Computed values

Calculations on the formation of CF₂C(O)CHC(CF₃)O* and F* from an adsorbed hfac ligand on the Ru(0001) facet (hfac: hexafluoroacetylacetonate) with rev-vdW-DF2 yield a C-F distance in the transition state (breaking bond) of 2.03 Å, a magnitude of the transition state's imaginary frequency (rigid slab) of 221 cm-1, a net Bader charge on the adsorbate in the transition state of -1.63 e and a zero-point correction to the forward barrier of -0.06 eV.
Calculations on CH₃F* dissociation to CH₃* + F* at the (110) surface of tungsten with rev-vdW-DF2 yield a C-F distance in the transition state (breaking bond) of 1.92 Å, a magnitude of the transition state's imaginary frequency (rigid slab) of 497 cm-1, a net Bader charge on the adsorbate in the transition state of -0.37 e and a zero-point correction to the forward barrier of -0.12 eV.
Calculations on CF₃C(O)CC(CF₃)O* dissociation to CF₂C(O)CC(CF₃)O* + F* at the (211) surface of rhodium with rev-vdW-DF2 yield a C-F distance in the transition state (breaking bond) of 1.91 Å, a magnitude of the transition state's imaginary frequency (rigid slab) of 332 cm-1, a net Bader charge on the adsorbate in the transition state of -1.40 e and a zero-point correction to the forward barrier of -0.05 eV.
Calculations on CF₂C(O)CHC(CF)O* dissociation to CC(O)CHC(CF₂)O* + F* at the (111) surface of copper with rev-vdW-DF2 yield a C-F distance in the transition state (breaking bond) of 2.14 Å, a magnitude of the transition state's imaginary frequency (rigid slab) of 256 cm-1, a net Bader charge on the adsorbate in the transition state of -1.69 e and a zero-point correction to the forward barrier of -0.07 eV.